DFT results

1. pristine Ru(0001), I atom (bonded to C, and to 3 Ru of the surface) of intact adsorbed EtI, areal coverage of 0.99 per square nanometer: PBEsol ΔSCF on r²SCAN+rVV10 geometries (remark: its lab check passed, but had no case like this; at best metastable, as a reacted form is lower) iodine 3d5/2 electron binding energy below the Fermi level after calibration against a single experimental peak 620.62 eV
2. a-InGaZnO4 (cooling rate 270 K/ps), In atom (neighbours O at 2.06, 2.08, 2.14, 2.19 and 2.23 Å; nearest metal Zn at 3.06 Å; 5.03 Å from the defect) at interstitial H (charge 0; as H on metal; nearest metals Zn at 1.7 Å, Zn at 1.7 Å, Zn at 2.6 Å, Zn at 2.7 Å and Zn at 3.0 Å): DFT (r2SCAN) (remark: a learned potential made the glass; this method's Ga and In couplings were 30 to 70% too small in two measured radicals; the isotropic part lacks core polarization; this form is never the stable one in HSE06) ¹¹⁵In hyperfine tensor average (Axx + Ayy + Azz)/3 -19.3 MHz, ¹¹⁵In A-tensor principal value (smallest by absolute value) -18.2 MHz, principal hyperfine parameter Aii of ¹¹⁵In (second largest in magnitude) -19.6 MHz, principal value of A(¹¹⁵In) with the largest magnitude -20.0 MHz
3. m-zirconia, N–vacancy defect pair (N_O–V_O), charge -1, on the O site with 4 Zr at 2.15 to 2.27 Å, atom: Zr with 5 O at 2.08 to 2.25 Å and 1 N at 2.14 Å, 2.1 Å from the defect: r²SCAN ΔSCF (remark: such values missed their lab check, which had only other elements) ΔEB(Zr 3d) relative to the perfect crystal -1.37 eV, initial-state contribution to the Zr 3d core-level shift relative to the perfect crystal -0.77 eV, core-hole screening component of the zirconium 3d XPS chemical shift vs. the defect-free crystal -0.60 eV
4. beta-silicon nitride, Ag interstitial (Ag_i), net spin moment: 1 μB for charge 0, 0 μB for charge -1: DFT (r2SCAN) (remark: such barriers missed their lab check, and real ones can be far lower) ΔEb for electron capture, q = 0 (classical, from potential energy curves along the configuration coordinate) 0.02 eV, nonradiative electron capture barrier in the Marcus approximation, charge state 0 before capture 0.01 eV
5. gas-phase reaction TaMe5 + HF → TaMe4F + CH4: transition-state theory on PBE0-D3(BJ) (remark: not checked against measurements; the reactants first form a complex; the barrier from the reactants' complex may be much higher) common logarithm of the pseudo-unimolecular rate constant in s⁻¹ at 200 °C with the co-reactant at 100 Pa 3.4, common logarithm of the pseudo-unimolecular rate constant in s⁻¹ at 300 °C with the co-reactant at 100 Pa 3.3, common logarithm of the pseudo-unimolecular rate constant in s⁻¹ at 400 °C with the co-reactant at 100 Pa 3.3
6. fluorinated α-Al2O3(0001), with 5.1 terminal F and 5.1 bridging F per nm², etch step *AlF2 + HF(g) → *AlF2-F + H (on 1 O) (HF splitting its H-F bond), in-plane cell area of 1.37 nm²: r²SCAN+rVV10 (remark: charges from the smooth valence density) transition-state Bader charge q of the reacting oxygen atom -1.64 e, transition-state Bader charge q of the reacting aluminum atom 2.52 e, transition-state Bader charge q of the reacting fluorine atom -0.82 e, transition-state Bader charge q of the reacting hydrogen atom 0.80 e
7. gaseous Se(OEt), name: ethoxoselenium: B2GP-PLYP-D3(BJ)//ωB97X-D3(BJ) (remark: not checked against measurements) IP_vert 8.67 eV, ionization energy (adiabatic) 8.47 eV, vertical electron affinity 1.51 eV, EA (adiabatic) 1.78 eV, anion VDE 1.90 eV
8. gas-phase reaction In(Me-amd) → In + Me-amd, Me-amd: N,N'-dimethylacetamidinato: PBE0-D3(BJ) shortest In-N distance to the leaving ligand in the reactant 2.311 Å, longest In-N bond length to the leaving ligand in the reactant 2.317 Å, summed Wiberg-Mayer bond order to the departing ligand 0.95, QTAIM charge of the leaving ligand in the reactant -0.65 e, vertical bond dissociation energy, electronic energy only 349 kJ/mol
9. gas-phase reaction HfCpCl3 + Si(OH)(OSiH3)3 → HfCp(OH)Cl2 + SiCl(OSiH3)3, second reactant: a molecular model of a lone silanol; surface modeled: silica: transition-state theory with Eckart tunneling on r²SCAN-D4//ωB97X-D3(BJ) (remark: not checked against measurements; another of the model's groups binds in the highest saddle, which may lie too low) decadic logarithm of the reaction rate constant in cm³ per molecule per second at 100 °C in the high-pressure limit -25.6, decadic logarithm of the reaction rate constant in cm³ per molecule per second at 200 °C in the high-pressure limit -24.2, decadic logarithm of the reaction rate constant in cm³ per molecule per second at 300 °C in the high-pressure limit -23.3, decadic logarithm of the reaction rate constant in cm³ per molecule per second at 400 °C in the high-pressure limit -22.5
10. Hf–O bond cleavage in Hf(OH)3-OHf(OH)3 (a cluster model of HfO2) by F⁻ in aqueous solution, 1 further explicit water, etchant at 1 mol/L, a path on which the metal first binds the new group: PBE0-D3(BJ)/SMD//B3LYP-D4 (remark: this method missed its lab check; the change with temperature is unreliable; the metal has fewer neighbors than in many solids, so may react far more easily than its film; the metal may hold too few waters; with so few waters the separated reactants lie too high, so the etchant seems too reactive; ωB97M-V's barriers on metals are below measured ones; forms with a further bridge, which can be much lower, were left out) log10 of the per-bond transition state theory rate in s⁻¹ at 80 °C in 1 M etchant 3.7
11. Al3Sc (Pm-3m), interstitial I, I takes a site of Al and pushes that atom out, under 1 bar each of HI and H2, if no compound forms: RPBE on rescaled r²SCAN geometries (remark: not checked against measurements; the small cell strains the interstitial, raising its energy) log10 of the equilibrium concentration of dissolved I in atoms per host atom at 100 °C -79.0, log10 of the equilibrium concentration of dissolved I in atoms per host atom at 400 °C -45.9, log10 of the equilibrium concentration of dissolved I in atoms per host atom at 800 °C -30.5
12. gas-phase reaction Si(OMe)3(OSiH3) → Si(OMe)2(OSiH3) + OMe: a collision-limit estimate on ωB97M(2)//PBE0-D3(BJ) (remark: not checked against measurements) upper bound on log10(k∞/s⁻¹) at 200 °C -37.8, upper bound on log10(k∞/s⁻¹) at 300 °C -27.7, upper bound on log10(k∞/s⁻¹) at 400 °C -20.7
13. bare C54-TiSi2(001) slab, reaction RuCpEt(CO)2 → Ru(C5H5)Et(CO)* + CO* (RuCpEt(CO)2 = dicarbonyl(cyclopentadienyl)(ethyl)ruthenium), supercell area of 1.57 nm²: optB88-vdW//r²SCAN+rVV10 (remark: r2SCAN+rVV10 missed its lab check on barriers; a higher saddle may lie on the way; other bonds change too; the slab has a lower form) energy of the transition state with respect to the separated reactants -2.33 eV
14. Al3Li (Pm-3m), interstitial Li, in an open site, not as a dumbbell, lowest such form found: RPBE + dilute-defect thermodynamics with r²SCAN vibrations (remark: not checked against measurements) log10 ceq (per lattice site) at 400 °C, stoichiometric composition -14.9, log10 of the equilibrium defect site fraction (per lattice site) at 400 °C, 0.2 at.% Al excess -14.9, log10 of the equilibrium defect site fraction (per lattice site) at 400 °C, 0.2 at.% Li excess -14.8
15. clean (2×1)-reconstructed Si0.25Ge0.75(001) under −3.0% epitaxial strain, matched to Si, reaction Si2H6(g) → Si2H5* + H* (dissociative adsorption) at the two atoms of one dimer (bare Si and bare Si), surface supercell of 2.36 nm²: transition-state theory on RPBE//r²SCAN+rVV10 (remark: r2SCAN+rVV10 missed its lab check on barriers; one random arrangement of the alloy) log rate (base 10, s⁻¹ per free site) with the gas at 1 Torr as the initial state, at 300 °C -2.5, log rate (base 10, s⁻¹ per free site) with the gas at 1 Torr as the initial state, at 400 °C -1.9, log rate (base 10, s⁻¹ per free site) with the gas at 1 Torr as the initial state, at 500 °C -1.4
16. surface of dried amorphous SiO2, with exposed Si atoms under strain and 1.4 free OH per square nanometre, F atom (bonded to Xe, and to Si of the surface) of intact adsorbed XeF2, areal coverage of 0.69 per square nanometer: r²SCAN ΔSCF on r²SCAN+rVV10 geometries (remark: its lab check passed, but had no case like this; one small patch, and a learned potential made the glass; the surface is metastable, as it has a lower form; at best metastable, as a reacted form is lower; less sure, as electrons probably drifted into a level that the hole pulls down) F 1s binding energy (referenced to the vacuum level of the adsorbate-free surface, calibrated to one measured line) 692.83 eV